DFT results

formula & symmetry & system & method & remark & substitution energy [eV] \\
\hline
tetragonal Pt & I4/mmm & gold at a substitutional site (Au$_\text{Pt}$), 1-in-32 replacement & r2SCAN+SOC & doubtful: it includes the strain energy of another functional's geometry & 0.34 \\
tetragonal MoWGeSi$_{3}$ & P4mm & tin replacing silicon (Sn$_\text{Si}$) (next to 4 Ge, 1 Mo, 1 Si and 4 W), 1-in-12 replacement & r2SCAN+rVV10 & - & 1.82 \\
cubic GaRh$_{2}$Mn & Fm$\bar{3}$m & copper replacing manganese (Cu$_\text{Mn}$), 1-in-8 replacement & r²SCAN & - & 1.00 \\
rhombohedral GaLaO$_{3}$ & - & barium replacing lanthanum (Ba$_\text{La}$), 1-in-8 replacement & r2SCAN+D4 & - & 4.38 \\